First-principles data

Crystal & System & Method & Remark & Binding energy of the Ru 3d5/2 photoemission line (zero at the Fermi level, calibrated using one measured line) [eV] & Ru 3d5/2 relative binding energy (substrate line set to zero) [eV] \\
\hline
Ru(0001), with a quarter layer of O in hcp hollows (2×2) & surface Ru atom (bonded to O and 9 Ru, and to C and S of the adsorbate; 1.1 Å below the adsorbate-free surface's top heavy atom) beside intact adsorbed COS, coverage 0.99 per nm² & RPBE ΔSCF on r2SCAN+rVV10 geometries & its lab check passed, but had no case like this; partly dissociated, with a bond stretched by over 18%; at best metastable, as a reacted form is lower & 280.20 & 0.20 \\